PBEsol on rescaled r2SCAN geometries gives a neutral Ni vacancy in NiSi (Pnma) (removed Ni referred to the pure element) (remark: not checked against measurements) an E_form of 2.08 eV.

PBEsol on rescaled RPBE geometries gives a neutral Co vacancy in Co (Fm-3m) (ferromagnetic) (remark: not checked against measurements) an E_form of 2.01 eV. When Co (fcc, Fm-3m) is measured, the vacancy formation energy is 1.25 eV (polycrystal, 833 to 1333 K, inferred from quenched-in internal friction, attribution to single vacancies uncertain, quenching).

r2SCAN+rVV10 on rescaled r2SCAN geometries gives a neutral ruthenium vacancy in tetragonal Ru₂Al₃ (I4/mmm, tetragonal) (Δμ_Ru = 0 relative to the pure element) (remark: not checked against measurements) an E_form of 2.72 eV.

RPBE on rescaled r2SCAN geometries gives a neutral Mo vacancy in MoN (Pnma) (removed Mo referred to the pure element) (remark: not checked against measurements; the defect's cell may have distorted, which slightly raises its energy) an E_form of 0.69 eV.